Calculated properties

SiSn [P-6m2] (at 1 GPa) was studied in rMS-RPBEl, where its average volume per atom equals 27.1 Å^3/atom.
Within DFT (r2SCAN), ordered LiMg0.25Zn0.75As [P-43m, cubic] is found to have a formation energy from the elements of -0.70 eV/atom.
Sb2S2Se [R-3m] was studied in rVV10, where its average volume per atom equals 26.2 Å^3/atom.
Within hybrid DFT (HSE06), ordered Ga0.25Al0.75P0.25As0.75 [Cm, monoclinic] (-1.5% biaxial strain in the (010) plane) is found to have a calculated electronic band gap of 1.95 eV.
ordered MgSe0.25Te0.75 [P-4m2, tetragonal] was studied in PET-MAD-S 1.6 (machine-learned potential), where its average volume per atom equals 31.7 Å^3/atom.
Within DFT (r2SCAN), potassium lithium cadmium oxide (KLiCdO2) [P3m1, trigonal] is found to have a formation energy from the elements of -1.50 eV/atom.
Within PET-OMat-S (machine-learned potential), intermetallic Nb3Mo3RuRh [Pmm2, orthorhombic] is found to have a bulk modulus K of 224 GPa.
Within r2SCAN+D3(BJ), Pt3TeS5 [Cm, monoclinic] is found to have a formation energy from the elements of -0.48 eV/atom.
ordered CaOBr0.75Cl0.25 [Cm, monoclinic] was studied in r2SCAN+D4 (remark: doubtful: it includes the strain energy of another functional's geometry), where its formation energy from the elements equals -2.37 eV/atom.
Within SOGGA, sodium hafnium zirconium nitride (NaHfZrN3) [C2/m, monoclinic] (remark: doubtful) is found to have an electron band mass of 0.72 m₀.
Within hybrid DFT (HSE06), Rb4HCl3 [Cmmm, orthorhombic] (at 6 GPa) is found to have a calculated electronic band gap of 5.27 eV.
tin zinc telluride (Sn2Zn3Te5) [I-4m2, tetragonal] was studied in DFT (r2SCAN), where its lowest zone-center optical phonon frequency (negative if imaginary) equals -38.92 1/cm.
MgBiO3 [R-3] (-2% biaxial strain in the (10-10) plane) was studied in HISS, where its calculated Eg (direct) equals 3.345 eV, its energy difference ΔE with respect to the unstrained lattice equals 9.161 meV atom⁻¹ and its average in-plane stress (tensile positive) equals -5.687 GPa.
sodium lanthanum niobium oxide (NaLa2NbO6) [R3, rhombohedral] was studied in DFT (r2SCAN), where its average volume per atom equals 14.1 Å^3/atom.
ordered InP0.75Sb0.25 [Amm2, orthorhombic] was studied in DFT (r2SCAN), where its lowest zone-center optical phonon frequency (negative if imaginary) equals 37.56 1/cm.
Mg6SeO5 [P31m] was studied in DFT (r2SCAN), where its formation energy from the elements equals -2.61 eV/atom.
Na3H2F [P-3m1, trigonal] was studied in PBE0, where its calculated electronic band gap equals 5.53 eV.
Within PBE0+SOC, ordered TlGaSe1.5Te0.5 [R3m, rhombohedral] is found to have a calculated Eg (direct) of 0.981 eV.
Within r2SCAN+rVV10, TlSiTe3 [P-31m, trigonal] is found to have a lowest zone-center optical phonon frequency (negative if imaginary) of 18.68 1/cm.
YBS3 [C2/m] was studied in r2SCAN+D3(BJ)-ATM+SOC, where its electron band mass equals 0.96 m₀.
intermetallic MgAuIn [F-43m, cubic] was studied in optPBE-vdW, where its bulk modulus K equals 61 GPa.
Within r2SCAN+SOC, ordered Sr0.5Ca0.5Br2 [Cmmm, orthorhombic] is found to have an average volume per atom of 36.5 Å^3/atom.
Within DFT (PBEsol), thallium zinc fluoride (TlZnF3) [Pm-3m, cubic] is found to have an electron band mass of 0.52 m₀.
SrCa2PbTe2Se2 [P2/m] was studied in DFT (r2SCAN), where its formation energy from the elements equals -1.70 eV/atom.
CuInSTe [I2_12_12_1, orthorhombic] was studied in GW (G₀W₀@HSE06), where its calculated Eg (direct) equals 0.778 eV.
Within DFT (PBEsol), ordered MgS0.75Te0.25 [R3m, rhombohedral] is found to have a lowest zone-center optical phonon frequency (negative if imaginary) of 35.86 1/cm.
Within DFT (PBEsol), ordered Mg0.5Cd0.5Se [Cm, monoclinic] is found to have a static relative permittivity of 8.8.
ordered Hf0.5Zr0.5VGe [P4mm, tetragonal] was studied in AM05, where its mean density of states in a window of roughly ±0.4 eV centred on EF equals 0.491 states/eV per atom.
Hf2Zr4B3C [C2, monoclinic] was studied in DFT (r2SCAN), where its lowest zone-center optical phonon frequency (negative if imaginary) equals 85.20 1/cm.
Ba3As2P4N8O6 [P-1] (+2.4% uniaxial strain along [001]) was studied in DFT (r2SCAN), where its average volume per atom equals 13.9 Å^3/atom.
ordered Sr2Mg0.5Cd0.5PAs [Pm, monoclinic] was studied in DFT (r2SCAN), where its average nearest-neighbor distance at the 3-coordinate Mg site equals 2.649 Å.
Within PET-OMAD-S (machine-learned potential), intermetallic MgGa2 [Fd-3m, cubic] (remark: without LO-TO splitting) is found to have a highest-frequency Γ mode without LO–TO splitting of 245 1/cm.